DFT results

Crystal; Case; Method; Remark; d(H–Br) at the TS (bond formed) [angstrom]; d(Sn–O) at the TS (bond formed) [angstrom]; TS bond length of the O–H bond that is cleaved [angstrom]; TS bond length of the Sn–Br bond that is cleaved [angstrom]; Lower bound on the magnitude of the imaginary frequency at the transition state [cm^-1]
hydroxylated wurtzite ZnO(0001), with 5.6 bridging OH per nm²; reaction O-H* + SnBr4 → O-SnBr3* + HBr (first ligand exchange), 1.08 nm² cell; r2SCAN+rVV10; "the polar slab has an unscreened field; the saddle covers only a later part of the step; the saddle may be that of another motion"; 1.43; 1.90; 2.63; 4.56; 198